Computed values

CaO₃Pb (space group Pnma, No. 62) was studied in r²SCAN, where its magnetic moment per atom equals 0.00 μ_B/atom.
Within r2SCAN+rVV10, Cl₂GdH (space group P6₃/mmc, No. 194) is found to have a magnetic moment per atom of 0.00 μ_B/atom.
Within r²SCAN, Zn7Ta8VO28 (space group P1) (remark: the magnetic order is undecided) is found to have a magnetic moment per atom of 0.07 μ_B/atom.
La₄O₁₂Ti₃ (space group R-3, No. 148) was studied in r2SCAN+rVV10, where its magnetic moment per atom equals 0.00 μ_B/atom.
Within r2SCAN+rVV10, SeV₂ (space group P4/nmm, No. 129) (remark: the magnetic order is undecided) is found to have a magnetic moment per atom of 0.00 μ_B/atom.
BaCoO₂ (space group P3₁21, No. 152) was studied in r2SCAN+rVV10, where its magnetic moment per atom equals 0.00 μ_B/atom.
AsCuMn (space group Pnma, No. 62) was studied in r²SCAN, where its magnetic moment per atom equals 0.00 μ_B/atom.
Within r²SCAN, CaCu5-type LaNi₅ (space group P6/mmm, No. 191) is found to have a magnetic moment per atom of 0.30 μ_B/atom.
ordered GaAs₀.₈₇₅P₀.₁₂₅ (space group F-43m, No. 216) was studied in r²SCAN, where its magnetic moment per atom equals 0.00 μ_B/atom.
Within r2SCAN+U+rVV10, Al₂O₆Te (space group P4₂/mnm, No. 136) is found to have a magnetic moment per atom of 0.00 μ_B/atom.
Within r²SCAN, CdGaSbTe (space group I212121) is found to have a magnetic moment per atom of 0.00 μ_B/atom.
Cu₈GeS₆ (space group Pmn2₁, No. 31) was studied in HSE, where its magnetic moment per atom equals 0.00 μ_B/atom.
F₆PdZn (space group R-3, No. 148) was studied in r2SCAN+rVV10, where its magnetic moment per atom equals 0.00 μ_B/atom.
Within r²SCAN, Pd5Zn2P (space group Pbam) is found to have a magnetic moment per atom of 0.00 μ_B/atom.
Within HSE, B₂BaO₅Zn (space group C2, No. 5) is found to have a magnetic moment per atom of 0.00 μ_B/atom.
Ni₃S₃Tl (space group R-3, No. 148) was studied in r2SCAN+rVV10, where its magnetic moment per atom equals 0.00 μ_B/atom.
Within r²SCAN, orthorhombic SiSr₂ (space group Pnma, No. 62) is found to have a magnetic moment per atom of 0.00 μ_B/atom.
Within r2SCAN+rVV10, InLa₄Sb₂ (space group I-42d, No. 122) (remark: the magnetic order is undecided) is found to have a magnetic moment per atom of 0.09 μ_B/atom.
BaI₆K₄ (space group Cmcm, No. 63) was studied in r2SCAN+rVV10, where its magnetic moment per atom equals 0.00 μ_B/atom.
Cu2CdSnTe2S2 (space group C2) was studied in r²SCAN, where its magnetic moment per atom equals 0.00 μ_B/atom.
Within r²SCAN, Gd₃LuO₃₆Ta₁₂ (space group Cm, No. 8) (remark: the magnetic order is undecided) is found to have a magnetic moment per atom of 0.13 μ_B/atom.
Within r2SCAN+rVV10, antifluorite Na₂S is found to have a magnetic moment per atom of 0.00 μ_B/atom.
C₂NbSc₂ (space group C2/c, No. 15) was studied in r²SCAN, where its magnetic moment per atom equals 0.00 μ_B/atom.
Within HSE, AgZnGaTe3 (space group Cm) is found to have a magnetic moment per atom of 0.00 μ_B/atom.
Within HSE, Ga₂InN₃ (space group Cmc2₁, No. 36) is found to have a magnetic moment per atom of 0.00 μ_B/atom.
Within r²SCAN, Se₂Zn (space group P-42₁m, No. 113) is found to have a magnetic moment per atom of 0.00 μ_B/atom.
Within HSE, AsIn₃P₂ (space group Cc, No. 9) is found to have a magnetic moment per atom of 0.00 μ_B/atom.
Within r2SCAN+rVV10, Br₂HNd (space group P6₃/mmc, No. 194) (remark: 4f moments left out) is found to have a magnetic moment per atom of 0.00 μ_B/atom.
Within r²SCAN, Fe₃MnP₂ (space group Pm, No. 6) (remark: the magnetic order is undecided) is found to have a magnetic moment per atom of 1.36 μ_B/atom.
Within r²SCAN, GeNi₄P₃Y₂ (space group P4mm, No. 99) is found to have a magnetic moment per atom of 0.00 μ_B/atom.
Ho3CrO6 (space group R-3) was studied in r2SCAN+U (remark: 4f moments left out; the magnetic order is undecided), where its magnetic moment per atom equals 0.30 μ_B/atom.
Within r²SCAN, CaCdPb (space group P-62m, No. 189) is found to have a magnetic moment per atom of 0.00 μ_B/atom.